First-principles data

TaMo3Rh2Co2 in Fmm2, no. 42 | r2SCAN | longitudinal speed of sound in a polycrystal 5.900 km/s | transverse speed of sound in a polycrystal 2.986 km/s | elastic Debye temperature 414.4 K
LiSrCrF6 in P312, no. 149 | r2SCAN | largest spin moment on one atom 2.849 μB
NbCoAl5 in P4/mmm, no. 123, V_Nb^{0} defect, relative to the pure elements, supercell of 28 atoms | TM (remark: doubtful: it includes the strain energy of another functional's geometry) | defect formation energy 1.0 eV
ZnIr2Se4 in I4_1/amd, no. 141 | r2SCANh | theoretical widest gap near the Fermi level 1.518 eV | theoretical gap between filled and empty levels 1.518 eV
Zr5RhZn4 in P4/mmm, no. 123 | r2SCAN | volume 18 Å³/atom
(001)-oriented Cu2Al surface in I4_1/amd, no. 141, 5.6 Å thick film | HSE06 | theoretical band gap 0.0 eV
Ru7Ni3 in P-6m2, no. 187 | mBEEF | density of states within about 0.4 eV of the Fermi level 0.965 states/eV per atom | spin polarisation near the Fermi level -25.45 % | largest spin moment on one atom 0.813 μB
Ni3AsS, (010)-oriented film, thickness ≈ 13 Å, indices referred to the ordered cell, Te substituted for the outermost S | GAM | work function 4.2 eV
Rb2LiCdF6 in Fm-3m | SevenNet-0 (machine-learned potential) | volume 16 Å³/atom
PbCdSn2Se4 in C2/m, no. 12 | LDA | volume 26 Å³/atom
Rb2InBr5 in P4/mmm | PET-MAD-S 1.6 (machine-learned potential) | energy of formation -1.6 eV/atom
hexagonal gallium telluride, Pd_Ga defect, 1/16 substitution | rev-vdW-DF2 (remark: doubtful: it includes the strain energy of another functional's geometry) | substitution energy 1.1 eV